DFT results

With PBEsol, we obtain for Ti on Al's site paired with one Al vacancy in Al2Ti (space group Cmmm) (with the a axis shorter than b) (remark: the same calculation in r2SCAN missed its lab check on diffusion in compounds) an effective defect formation energy in the stoichiometric compound at 300 °C of 2.73 eV. With r2SCAN, we obtain for the vacancy left by removing one Si atom from the Ru/Si-terminated (110) surface of CsCl-type RuSi (ideal cut) (remark: not checked against measurements) an E_f^eff at 300 °C (relative to stoichiometric bulk) of 2.46 eV. With RPBE, we obtain for Al_Mo–V_Mo defect complex in Mo3Al8 (space group C2/m, #12) (cell with β = 101°) (remark: the same calculation in r2SCAN missed its lab check on diffusion in compounds; uses lower magnetic states in which it wasn't relaxed) an effective defect formation energy in the stoichiometric compound at 300 °C of 3.18 eV. Calculations on the vacancy V_Al on Lu-terminated Al2Lu(100) (Strukturbericht C15) (ideal cut, lowest-energy termination) with r2SCAN (remark: not checked against measurements; its lowest form is Lu vacancy plus Lu on Al's site; uses lower magnetic states in which it wasn't relaxed; this ideal face wouldn't be stable in equilibrium) yield an E_f^eff at 300 °C (relative to stoichiometric bulk) of 0.32 eV. With PBEsol, we obtain for the silicon vacancy on the silicon-terminated (111) face of B20-type RhSi (ideal cut, lowest-energy termination) (remark: not checked against measurements; this ideal face wouldn't be stable in equilibrium) an E_f^eff at 300 °C (relative to stoichiometric bulk) of 0.47 eV. Calculations on a single Lu vacancy at the mixed Lu/Si-terminated LuSi(001) surface (CrB type) (ideal cut) with r2SCAN (remark: not checked against measurements; this ideal face wouldn't be stable in equilibrium) yield an E_f^eff at 300 °C (relative to stoichiometric bulk) of 1.04 eV. Calculations on a single Si vacancy at the mixed Si/Ti-terminated TiSi(001) surface (FeB type) (ideal cut, lowest-energy termination) with r2SCAN (remark: not checked against measurements; may include the magnetism of the slab's underside; uses lower magnetic states in which it wasn't relaxed; this ideal face wouldn't be stable in equilibrium) yield an E_f^eff at 300 °C (relative to stoichiometric bulk) of 1.48 eV. Calculations on an Al vacancy (VAl) in ReAl6 (space group Cmcm, #63) with r2SCAN (remark: this method missed its lab check on diffusion in compounds) yield an effective defect formation energy in the stoichiometric compound at 300 °C of 1.25 eV. Calculations on the vacancy left by a missing La atom in the La-terminated (331) surface of C15 Al2La (ideal cut, lowest-energy termination) with RPBE (remark: not checked against measurements; this ideal face wouldn't be stable in equilibrium) yield an E_f^eff at 300 °C (relative to stoichiometric bulk) of 0.96 eV. Calculations on the Si vacancy on Si-terminated CrB-type ZrSi(010) (ideal cut, lowest-energy termination) with PBEsol (remark: not checked against measurements) yield an E_f^eff at 300 °C (relative to stoichiometric bulk) of 1.65 eV. Calculations on Al_Ta–V_Ta defect complex in TaAl3 (space group I4/mmm, #139) (D022 structure) with RPBE (remark: the same calculation in r2SCAN missed its lab check on diffusion in compounds) yield an effective defect formation energy in the stoichiometric compound at 300 °C of 3.19 eV. Calculations on interstitial Al in PtAl2 (space group Fm-3m) with PBEsol (remark: not checked against measurements) yield an effective defect formation energy in the stoichiometric compound at 300 °C of 0.36 eV. With PBEsol, we obtain for the Ca vacancy on Ca/Si-terminated R-3m CaSi2(11-20) (top atoms shifted to the lowest form found in the cut's own cell) (remark: not checked against measurements; its lowest form is 2 × Si vacancy plus Si on Ca's site plus Si adatom; may not be converged with the cell's size; may depend on the cell's size; this form of the face wouldn't be stable in equilibrium) an E_f^eff at 300 °C (relative to stoichiometric bulk) of 0.22 eV. With PBEsol, we obtain for the W vacancy on Si/W-terminated W5Si3-type W5Si3(101) (ideal cut) (remark: not checked against measurements; another, rearranged cut of this plane is lower; this ideal face wouldn't be stable in equilibrium) an E_f^eff at 300 °C (relative to stoichiometric bulk) of 0.46 eV. Calculations on the Al adatom on Al/Cu-terminated θ-CuAl2(101) (top atoms shifted to the lowest form found in the cut's own cell) with PBEsol (remark: not checked against measurements; this form of the face wouldn't be stable in equilibrium) yield an E_f^eff at 300 °C (relative to stoichiometric bulk) of 0.59 eV. Calculations on an Al vacancy (VAl) in AlPd (space group P213, #198) with r2SCAN (remark: this method missed its lab check on diffusion in compounds) yield an effective defect formation energy in the stoichiometric compound at 300 °C of 1.79 eV. Calculations on a Ru vacancy (VRu) in Ru2Si (space group Pnma, #62) with RPBE (remark: the same calculation in r2SCAN missed its lab check on diffusion in compounds) yield an effective defect formation energy in the stoichiometric compound at 300 °C of 1.38 eV. With PBEsol, we obtain for the Ni adatom on the Al-terminated (100) surface of CsCl-type NiAl (ideal cut, lowest-energy termination) (remark: not checked against measurements; this ideal face wouldn't be stable in equilibrium) an E_f^eff at 300 °C (relative to stoichiometric bulk) of 0.36 eV. Calculations on the Ta adatom on Si-terminated CuAl2-type Ta2Si(211) (ideal cut) with PBEsol (remark: not checked against measurements; its lowest form is Ta on Si's site plus Si adatom; another, rearranged cut of this plane is lower; this ideal face wouldn't be stable in equilibrium) yield an E_f^eff at 300 °C (relative to stoichiometric bulk) of 1.01 eV. Calculations on Al_Zr–V_Zr defect complex in AlZr3 (space group Pm-3m, #221) with r2SCAN (remark: this method missed its lab check on diffusion in compounds) yield an effective defect formation energy in the stoichiometric compound at 300 °C of 2.87 eV. With PBEsol, we obtain for Zr vacancy in ZrSi2 (space group Cmcm) (remark: the same calculation in r2SCAN missed its lab check on diffusion in compounds) an effective defect formation energy in the stoichiometric compound at 300 °C of 1.26 eV. Calculations on V_Al-V_Y divacancy in YAl3 (space group P63/mmc, #194) with PBEsol (remark: the same calculation in r2SCAN missed its lab check on diffusion in compounds) yield an effective defect formation energy in the stoichiometric compound at 300 °C of 3.41 eV. With PBEsol, we obtain for the Ir adatom on the Si-terminated (011) surface of MnP-type IrSi (ideal cut, lowest-energy termination) (remark: not checked against measurements; the perfect crystal would probably distort at 0 K; the crystal distorts easily, so it may depend on the cell; may not be converged with the cell's size) an E_f^eff at 300 °C (relative to stoichiometric bulk) of 1.20 eV. With RPBE, we obtain for a Ni self-interstitial (Ni_i) in NiSi2 (space group Fm-3m, #225) (remark: not checked against measurements; which defect holds an off-stoichiometry is unsure) an effective defect formation energy in the stoichiometric compound at 300 °C of 2.19 eV.